[r2SCAN] Th(SeO3)(SeO4) (space group P21/c): O 2p electron count per atom (filled states) = 4.8, occupied O 2p band centre relative to the VBM = -2.27 eV